## Mn2MoWPt2Ni2 (space group Fmmm)
GGA-PBEsol results
remark: doubtful
energy relative to the composition-weighted average of MnMoPtNi and MnWPtNi in their Pmmm forms: -0.370 meV atom⁻¹

## tetragonal Ca-Mg-Zn-Bi compound Ca2MgZnBi4 (space group I-4m2, No. 119), neutral Zn on the Bi site (4-fold site), 32-atom host supercell, chemical potentials taken from the elemental phases
WC results
remark: doubtful: it includes the strain energy of another functional's geometry
formation energy E_f: 1.78 eV